harmonic transition-state theory on r2SCAN+rVV10//rev-vdW-DF2 gives the reaction MoOCl3* → MoOCl2* + Cl* on Mo(110) precovered with 8.0 Cl per nm² (1.12 nm² cell) (remark: the same calculation in rev-vdW-DF2 missed its lab check on clean surfaces' barriers; the barrier may be too high, as the path starts above the reactants' lowest state; may be too fast, as any rise to the separated fragments isn't counted) a log10 of the reactive sticking probability at 300 °C, assuming no blocking by the layer of -6.1.